DFT results

* clean Cu(111) surface after addition of 1.5 F/nm², recoil ejection of Cu from the surface, kick along the outward normal to the Cu atom, which has 9 Cu-Cu and 1 Cu-F bonds to the surface and lies 1.40 Å below the highest atom, 0.66 nm² cell at 0 K, one trajectory after a recoil of 5.706 eV: r²SCAN molecular dynamics (remark: may be off, as the trajectory didn't conserve energy well) kinetic energy of the Cu along the normal (at 13.99 fs) 5.15 eV, kinetic energy of the Cu along the normal (at 25.69 fs) 4.37 eV, kinetic energy of the Cu along the normal (at 40.74 fs) 3.66 eV, kinetic energy of the Cu along the normal (at 57.29 fs) 2.86 eV, kinetic energy of the Cu along the normal (at 76.2 fs) 2.06 eV, kinetic energy of the Cu along the normal (at 95.81 fs) 1.45 eV